Simulation summary

Au8Ga3Sn2 (space group C2/m), (100) surface, 20.0 Å film
functional: DFT (PBEsol)
D(E) averaged from about 0.2 eV below to about 0.2 eV above EF: 0.367 states/eV per atom